Calculated properties

Ru(31-40) GB; PET-MAD (a learned potential); grain-boundary energy γ_GB: 1.55 J/m2; excess volume per unit area: 0.246 Å